According to ωB97M-V/SMD//B3LYP-D4, the aqueous cleavage of the Si-O bond of Si(OH)3-OPO(OH)2 (a cluster model of phosphosilicate glass) by water (helped by H3PO4) (3 additional explicit water molecules, 1 M etchant, associative mechanism) (remark: this method missed its lab check) has a G(reactant complex) − G(separated reactants) at 25 °C of -7.8 kJ mol⁻¹, a free energy of the Si–O bond-forming transition state TS1 relative to the isolated reactants at 25 °C of 31.7 kJ mol⁻¹, a Gibbs free energy of the first intermediate (adduct) relative to the separated reactants at 25 °C of 20.1 kJ mol⁻¹, a G_rel of intermediate 2 (adduct, 25 °C, reference: reactants at infinite separation) of 32.5 kJ mol⁻¹, a Gibbs energy ΔG of the Si–O bond-breaking transition state TS3 at 25 °C referenced to infinitely separated reactants of 32.9 kJ mol⁻¹ and a Gibbs free energy change from the separated reactants to the product complex at 25 °C of 5.1 kJ mol⁻¹.

According to scalar-relativistic r2SCAN, an isolated pair of neutral Ne and Sc atoms (lowest electronic state found, relative to the separate atoms) (remark: not checked against measurements) has an interatomic potential at 0.125 Å of 10496.5 eV, an interatomic potential at 0.15 Å of 7670.5 eV, an interatomic potential at 0.2 Å of 4432.2 eV, an interatomic potential at 0.25 Å of 2769.5 eV, an interatomic potential at 0.3 Å of 1852.1 eV and an interatomic potential at 0.35 Å of 1312.7 eV.